{"formula": "C15H12CuIN2O", "sg": "P-1", "xc": "r²SCAN+rVV10", "E above hull [meV atom⁻¹]": 209, "E_coh [eV per atom]": 5.12, "mass density [g/cm3]": 2.03, "heat of formation with spin-orbit effects included [eV per atom]": -0.061}
{"formula": "CdSnP14", "sg": "Pnma", "xc": "r²SCAN+SOC", "spin splitting ΔEVB [meV]": 0.00, "linear spin-splitting coefficient for holes [eV Å]": 0.00, "energy separation of the spin-split conduction bands [meV]": 0.00, "spin-splitting strength α in the conduction band [eV Å]": 0.00}
{"formula": "SiSF2", "sg": "Pnna", "xc": "HSE", "theoretical band gap [eV]": 5.33}
{"formula": "Ba4Pt3Ge", "sg": "Pmm2", "xc": "r²SCAN", "wavelength of the dip in reflectivity [nm]": 480, "R_min at the reflectivity dip [%]": 37}
{"formula": "As2Te3O11", "sg": "P-1", "xc": "r²SCAN+rVV10", "G-modulus [GPa]": 20.8, "elastic modulus [GPa]": 52.7, "Poisson's ratio (μ)": 0.27, "mass density [g/cm3]": 5.07, "bulk modulus of elasticity [GPa]": 31.3, "universal elastic anisotropy (AU)": 4.8}
{"formula": "kappa-Na2Si2O5", "xc": "r²SCAN", "Si 3p electron count per atom (filled states)": 0.9, "band center ε_3p − E_VBM of occupied Si states [eV]": -4.33, "O 2p electron count per atom (filled states)": 5.2, "band center ε_2p − E_VBM of occupied O states [eV]": -2.34}
{"formula": "TaNbIrPd", "sg": "Pmmm", "xc": "r²SCAN", "average volume of tantalum atoms by Bader partitioning [Å³]": 13.8, "average volume of niobium atoms by Bader partitioning [Å³]": 13.3, "average volume of iridium atoms by Bader partitioning [Å³]": 19.9, "average volume of palladium atoms by Bader partitioning [Å³]": 16.6}
{"formula": "SrPd6Bi4", "sg": "P-6m2", "xc": "r²SCAN", "theoretical band gap [eV]": 0.00}
{"formula": "SrSnSe2F", "sg": "P4/nmm", "xc": "r²SCAN", "ωp [eV]": 3.79, "rms Fermi velocity ⟨v_F²⟩^(1/2) [×10⁵ m/s]": 9.66, "ρλ [×10⁻¹⁶ Ω m²]": 33.1, "ħω_p,min [eV]": 0.08, "maximum plasma frequency [eV]": 4.65, "product of bulk resistivity and mean free path (ρ0λ) along the optimal axis [×10⁻¹⁶ Ω m²]": 22.0}
{"formula": "Pb2IrBr8", "sg": "P-1", "xc": "r²SCAN+rVV10", "hole DOS effective mass [m_0]": 6.2, "valence band effective density of states Nv at 300 K [per cm³]": 3.9e+20, "energy separation to the next valence band of the same spin [eV]": 0.00}
{"formula": "Ba3Cu4Sb4", "sg": "C2/m", "xc": "r²SCAN+rVV10", "formation enthalpy [eV per atom]": -0.68}
{"formula": "Mn2NiAl3", "sg": "P4/mmm", "xc": "r²SCAN", "volume scaling exponent of the magnetic moment": 1.46, "bulk modulus of elasticity [GPa]": 102}